1. InAlAsN in P3m1: DFT (PBEsol) D_calc 5.306 g/cm3, mean NN distance 2.193 Å, unit-cell parameter a 3.559 Å, lattice constant c 26.34 Å, N–neighbour distance averaged over the 4 closest atoms 2.116 Å, As–neighbour distance averaged over the 4 closest atoms 2.520 Å
2. HgTaO3 in Pm-3m, #221, neutral Ta-site vacancy (VTa), 40 atoms per supercell, pure elements as reference: MACE-MPA-0 (machine-learned potential) formation energy E_f 8.3 eV